[HSE06@PBE] MgZn5O6 in P31m, -0.75% biaxial strain in the (0001) plane: calculated direct band gap = 2.859 eV
[DFT-PBEsol] InGa2Al3P6 in Pm, +0.5% biaxial strain in the (010) plane: cell length a = 5.537 Å, lattice constant b = 3.895 Å, lattice parameter c = 11.80 Å, theoretical density = 3.398 g/cc, mean NN distance = 2.381 Å, distance from gallium to the closest atom in its first coordination shell = 2.360 Å
[HSE06@PBE] SrCaZr2O6 in P4/mmm: calculated energy gap = 5.18 eV
[DFT (LDA)] YFe2CoH6 in #38: theoretical density = 6.326 g/cc, mean NN distance = 1.672 Å, cell length a = 4.292 Å, lattice constant b = 3.363 Å, lattice parameter c = 9.659 Å, mean first-shell distance ⟨R⟩ for the Fe site = 1.757 Å